the gas-phase dissociation Ta(NtBu)(NMe2)2⁻ → Ta(NtBu)(NMe2)⁻ + NMe2 by ωB97M-V//ωB97X-D3(BJ) (remark: not checked against measurements) → reaction energy for dissociation at 0 K 3.78 eV